Simulation summary

HSE predicts that tetragonal MnAg3Se4 (100) in I-42m (d_slab = 14.6 Å) has a magnetic moment per atom of 0.25 Bohr magnetons per atom.
HSE predicts that Mn2Fe4MgZnN2 in I4/mmm has a magnetic moment per atom of 1.69 Bohr magnetons per atom.
r²SCAN predicts that hexagonal W2Fe3P (10-10) in P63/mmc (d_slab = 4.1 Å) has a magnetic moment per atom of 1.25 Bohr magnetons per atom.
HSE predicts that orthorhombic MnZn2N3 (110) in Cmc21 (d_slab = 9.4 Å) (remark: not the ground state) has a magnetic moment per atom of 0.33 Bohr magnetons per atom.
MS-PBEl gives tetragonal YFe4As2 (100) in P42/mnm (d_slab = 3.6 Å) a magnetic moment per atom of 1.25 Bohr magnetons per atom.
optB88-vdW gives a (11-20) film of Co2Ni7 (about 8 Å thick ({211} on the underlying cubic axes)) a magnetic moment per atom of 0.88 Bohr magnetons per atom.
WC predicts that orthorhombic GdSn2 (010) in Cmcm (d_slab = 8.1 Å) has a magnetic moment per atom of 2.38 Bohr magnetons per atom.
optB88-vdW predicts that monoclinic SrAgCrTe3 (001) in P21/m (d_slab = 9.4 Å) has a magnetic moment per atom of 0.51 Bohr magnetons per atom.
optB88-vdW gives monoclinic Zn2VO4 (100) in C2/m (d_slab = 15.2 Å) a magnetic moment per atom of 0.14 Bohr magnetons per atom.
r2SCAN+rVV10 gives tetragonal Sc5MnCu4 (110) in P4/mmm (d_slab = 9.0 Å) (remark: doubtful) a magnetic moment per atom of 0.26 Bohr magnetons per atom.
HSE gives VRhSb in F-43m a magnetic moment per atom of 0.43 Bohr magnetons per atom.
rVV10 predicts that an atomically thin sheet of tetragonal FeWO4Cl in P4/nmm (2L) (remark: not the ground state) has a magnetic moment per atom of 0.71 Bohr magnetons per atom.
r2SCAN+rVV10 gives double perovskite LiLa2ReO6 (010) (d_slab = 11.3 Å) a magnetic moment per atom of 0.20 Bohr magnetons per atom.
mBEEF gives cubic Ta2MnFe (110) in Fm-3m (d_slab = 4.3 Å) a magnetic moment per atom of 0.61 Bohr magnetons per atom.
r²SCAN gives a (110) film of Co2PtNi2 (about 7 Å thick (on the ordered crystal's own axes), with Pd for the outermost Pt) a magnetic moment per atom of 1.15 Bohr magnetons per atom.
HISS gives tetragonal Fe4Pt4Ni (100) in I4/mmm (d_slab = 12.1 Å) a magnetic moment per atom of 1.72 Bohr magnetons per atom.
GGA-PBEsol gives hexagonal Ce2In in P63/mmc a magnetic moment per atom of 0.79 Bohr magnetons per atom.
r²SCAN gives monoclinic Co4Ni8Cu (100) in C2/m (d_slab = 11.6 Å) a magnetic moment per atom of 1.05 Bohr magnetons per atom.
r2SCAN+rVV10 gives rhombohedral MgY2CoO6 (11-20) in R-3 (d_slab = 5.4 Å) a magnetic moment per atom of 0.30 Bohr magnetons per atom.
BEEF-vdW predicts that Mn2VGeN in I4/mcm has a magnetic moment per atom of 0.68 Bohr magnetons per atom.
HSE gives tetragonal Rh8Co in I4/mmm (remark: not the ground state) a magnetic moment per atom of 0.72 Bohr magnetons per atom.
r²SCAN gives the (10-10) surface of Li3PrSb2 in P-3m1 (7.9 Å film) a magnetic moment per atom of 0.34 Bohr magnetons per atom.
r²SCAN predicts that orthorhombic CaFeO3 (100) (d_slab = 10.5 Å) has a magnetic moment per atom of 0.80 Bohr magnetons per atom.
DFT-LDA predicts that tetragonal FeCo3 (100) in I4/mmm (d_slab = 7.0 Å) has a magnetic moment per atom of 1.88 Bohr magnetons per atom.
vdW-DF-cx predicts that L12 CrNi3 has a magnetic moment per atom of 0.55 Bohr magnetons per atom.
GGA-PBEsol gives Co2Pt3Ni in P1 a magnetic moment per atom of 0.88 Bohr magnetons per atom.
SCAN+rVV10 predicts that tetragonal ErV2Ga4 in I4/mmm has a magnetic moment per atom of 0.43 Bohr magnetons per atom.
r²SCAN predicts that FePtCuNi2 in Pm has a magnetic moment per atom of 0.90 Bohr magnetons per atom.
DFT-LDA predicts that tetragonal Ni8Al (001) in I4/mmm (d_slab = 7.0 Å) has a magnetic moment per atom of 0.35 Bohr magnetons per atom.
r2SCAN+rVV10 predicts that trigonal SrCoSeO6 in P312 has a magnetic moment per atom of 0.11 Bohr magnetons per atom.
r²SCAN gives the (100) surface of FeCo4 in I4/m (9.4 Å film) a magnetic moment per atom of 2.13 Bohr magnetons per atom.
GGA-PBEsol predicts that orthorhombic CrZn3Ir5 in Imm2 has a magnetic moment per atom of 0.08 Bohr magnetons per atom.